First-principles data

Calculations on the second transition state in the aqueous oxidation of the Si-H bond of Si(SiH3)2F-H (a cluster model of silicon) by peracetic acid with HF (3 further explicit waters, etchant at 1 mol/L, its parts already together, multistep oxidation; at this point: H-O forms, Si-H breaks, O-O breaks and 2 H transfers) with B3LYP-D4/C-PCM yield a Si-H distance (bond to the leaving group) of 1.591 Å and a magnitude of the imaginary frequency of 553 cm-1.
With ωB97X-D3(BJ), we obtain for the bimolecular gas-phase insertion step GeH2 + SiH2I2 → GeH3SiHI2 a Si-H distance (reacting bond in the first reactant) of 1.48 Å, a Si-H Mayer bond order (reacting bond in the first reactant) of 0.94 and a Hirshfeld charge on the Si in the first reactant of 0.24 e.
Calculations on the first transition state in the aqueous oxidation of the Si-H bond of SiH(SiH3)2-H (a cluster model of silicon) by H2O2 (2 further explicit waters, etchant at 1 mol/L, multistep oxidation; at this point: Si-O forms) with B3LYP-D4/C-PCM yield a Si-H distance (bond to the leaving group) of 1.534 Å, a magnitude of the imaginary frequency of 72 cm-1, a Si-O distance (forming bond) of 2.217 Å and an angle between the forming bond and the bond to the leaving group of 170 degrees.
Calculations on the third transition state in the aqueous oxidation of the Si-H bond of Si(CH3)3-H (a cluster model of hydrogen-rich SiC or SiCO) by HO2⁻ (3 further explicit waters, etchant at 1 mol/L, multistep oxidation; at this point: H-O forms and O-O breaks) with B3LYP-D4/C-PCM yield a Si-H distance (bond to the leaving group) of 5.137 Å and a magnitude of the imaginary frequency of 792 cm-1.
With B3LYP-D4/C-PCM, we obtain for the first transition state in the aqueous cleavage of the Si-H bond of SiH(OH)2-H by OH⁻ (3 further explicit waters, etchant at 1 mol/L, associative path; at this point: Si-O forms) a Si-H distance (bond to the leaving group) of 1.480 Å, a magnitude of the imaginary frequency of 161 cm-1, a Si-O distance (forming bond) of 2.457 Å and an angle between the forming bond and the bond to the leaving group of 76 degrees.
With ωB97X-D3(BJ), we obtain for the reactant complex of the gas-phase reaction MoH2Cp2 + Si(NH2)(OSiH3)3 → MoH(NH2)Cp2 + SiH(OSiH3)3 (singlet; second reactant: a molecular model of an amino group on oxide; surface modeled: silicon oxynitride) a Si-H distance (bond that the reaction forms) of 2.87 Å and a Si-H Mayer bond order (bond that the reaction forms) of 0.04.
With ωB97X-D3(BJ), we obtain for the transition state of the gas-phase insertion SiH3N(CH3)2 + SiHCl → CH3N(CH3)SiH2SiH2Cl (singlet path) a Si-H distance (breaking bond) of 1.72 Å, a Si-H Mayer bond order (breaking bond) of 0.41, a Si-Si distance (forming bond) of 2.42 Å, a Si-Si Mayer bond order (forming bond) of 0.69, a Si-H distance (forming bond) of 1.67 Å and a Si-H Mayer bond order (forming bond) of 0.52.
With B3LYP-D4/C-PCM, we obtain for the third transition state in the aqueous oxidation of the Si-H bond of Si(SiH3)2(OH)-H (a cluster model of silicon) by H2O2 with HCl (3 further explicit waters, etchant at 1 mol/L, its parts already together, multistep oxidation; at this point: H-O forms, Si-H breaks, O-O breaks and 3 H transfers) a Si-H distance (bond to the leaving group) of 1.576 Å and a magnitude of the imaginary frequency of 532 cm-1.